{"compound": "rhombohedral AlMo₃W₃Ta", "space_group": "No. 146", "system": "on the lattice of TaNb3Mo3Al", "method": "DFT (r2SCAN)", "density of states within about 0.2 eV of the Fermi level [states/eV per atom]": 0.798}